Simulation summary

PBEsol predicts that the (11-20) surface of NiFe (P-6m2) (8.6 Å film) has a net magnetic moment of 1.7 μB/atom.
AM05 gives the (11$\bar{2}$0) surface plane of RhCo (R$\bar{3}$m, #166) (4.0-Å-thick slab) a net magnetic moment of 1.3 μB/atom.